Compound  Space group  System  Method  Result
Mg2Y3In  P-3m1  -  DFT-PBEsol  DOS near EF (about ±0.2 eV) 0.939 states/eV per atom; modulus of rigidity (Hill average) 30.22 GPa; Hill-averaged Young's modulus 76.04 GPa; elastic stiffness constant C11 110.6 GPa; elastic stiffness constant C12 31.29 GPa; elastic stiffness constant C13 16.52 GPa
TeSe  P63mc  -  DFT-PBEsol  enthalpy of formation 0.35 eV/atom
Sn5C4O  R-3m  -  r²SCAN+D3(BJ)-ATM  DOS near EF (about ±0.2 eV) 0.189 states/eV per atom
Ti3Mo4  I4/mmm  +1.6% biaxial strain in the (001) plane  DFT-r2SCAN  DOS near EF (about ±0.2 eV) 1.033 states/eV per atom; strain energy per atom 8.932 meV/atom; average in-plane stress (σxx + σyy)/2 (tensile > 0) 5.459 GPa
AuAlSe2  I-42d  -  PET-MAD-S 1.6 (machine-learned potential)  atomic volume 24.1 Å³/atom
Cu2CdSnSe3Te  Amm2  -  PET-OMAD-S (machine-learned potential)  enthalpy of formation -0.28 eV/atom
Ti4AlC2S  P-6m2  -  DFT-r2SCAN  enthalpy of formation -1.13 eV/atom
Sc2CoIn  P4/mmm  -  DFT-r2SCAN  DOS near EF (about ±0.2 eV) 0.427 states/eV per atom; mean Fermi velocity ⟨vF⟩ 4.690 10⁵ m/s; spin polarization near the Fermi level -2.35 %; largest atomic spin magnetic moment 1.550 μB; orbital magnetic moment μL of the most magnetic species 0.046 μB
SnSiC2  Pmm2  -  MS2  DOS near EF (about ±0.2 eV) 0.302 states/eV per atom; mean Fermi velocity ⟨vF⟩ 6.775 10⁵ m/s
C14H24CoN2O15As4  C2/c  using the C14H24CoN2O15P4 cell parameters  LDA+U  largest atomic spin magnetic moment 2.681 μB
InSc3STe5  Cm  -  r²SCAN+rVV10  average electron effective mass 0.41 m₀
NbW3S2Se6  P-6m2  -  DFT (LDA)  DOS near EF (about ±0.4 eV) 0.209 states/eV per atom